BaSn3O4 (space group #14) by r2SCAN+rVV10 → modulus of rigidity (G) 18 GPa, Young's modulus E 45 GPa
Pb3O4 (space group P42/mbc), interstitial H by the study of a defect (r2SCAN, against HSE06's band edges) → defect formation energy at mid-gap under the most favorable growth conditions 0.47 eV
Ca8Ti7SiO24 (space group I4/m) by hybrid DFT (HSE06) → volume per atom 11 A^3/atom
(113)-oriented LaPd2GaSi surface (space group #129) by DFT (r2SCAN) → surface energy per unit area 1.2 J/m2